First-principles data

orthorhombic Pd2Ni3GeSi3(010) surface in #38, 16.1 Å thick film by DFT (PBEsol) => density of states within about 0.2 eV of the Fermi level 0.490 states/eV per atom
tetragonal ScFeSi (scandium iron silicide) in #129, V_Si[0] defect, supercell size: 24 atoms, reference: pure elements by DFT (PBEsol) => formation energy 4.03 eV
hexagonal gallium telluride by r²SCAN+D3(BJ) => lattice constant a 4.068 Å, lattice constant c 17.01 Å [experiment: a = 4.06, c = 16.96 Å (GaS type)]
Mg-Au-Ag compound Mg3AuAg2, slab model of the (101) surface, slab thickness ca. 9 Å, Miller indices {310} in the underlying cubic lattice, Cd substitution at the outermost Ag positions by optB88-vdW => computed band gap 0.00 eV
monoclinic TaSn2S6 (tantalum tin sulfide) in #12, freestanding sheet, 1 monolayer by DFT (r2SCAN) => work function 5.54 eV
rhombohedral CaYS2 (calcium yttrium sulfide) in #166, Pb_Ca defect, sublattice concentration 1/7 by r²SCAN+rVV10 (remark: doubtful: it includes the strain energy of another functional's geometry) => substitution energy 4.28 eV
MgAs2 in Pna21 by DFT (r2SCAN) => density 3.591 g/cm³, mean distance to the nearest neighbour 2.472 Å, lattice constant a 10.24 Å, lattice constant b 5.613 Å, lattice constant c 5.602 Å, mean distance from As to its 2 nearest neighbours 2.427 Å
CaMg5La2 in C2/m, neutral Mg vacancy (next to 4 Ca and 8 Mg), 32-atom cell by DFT (r2SCAN) => mean outward shift of the defect site's first shell of neighbours 0.000 Å, largest shift of a host atom 0.205 Å
ZrNiSi in Pnma, neutral P interstitial, 24-atom cell by r²SCAN+SOC => density of states within about 0.4 eV of the Fermi level 0.461 states/eV per atom
hexagonal Y2SnN (yttrium tin nitride) in #194, (10-10) surface plane, 15.1 Å thick film by DFT (r2SCAN) => surface energy 1.50 J/m²
CrB-type scandium monosilicide(100) surface, 9.9 Å thick film by DFT (LDA) => work function 4.09 eV
orthorhombic Pd-Ag compound PdAg5(100) surface in #65, 8.1 Å thick film by hybrid DFT (HSE06) => density of states within about 0.2 eV of the Fermi level 0.207 states/eV per atom
trigonal zinc telluride (ZnTe) in #164, Zn_i[0] defect, Zn-rich limit, 36-atom supercell by MACE-MPA-0+D3(BJ) (machine-learned potential) => formation energy 0.73 eV
Rh2B in Pnnm, (001) surface, 6.3 Å film by hybrid DFT (HSE06) => work function 4.91 eV
Na9Ag3Sb4O16 in P2 by hybrid DFT (HSE06) => density 5.117 g/cm³, mean distance to the nearest neighbour 2.095 Å, lattice constant a 6.832 Å, lattice constant b 6.683 Å, lattice constant c 9.052 Å, β of the conventional cell 90.03 °
orthorhombic BaSr3Zn8Al2Sn6 in #42 by PET-MAD-S 1.6 (machine-learned potential) => formation energy -0.41 eV per atom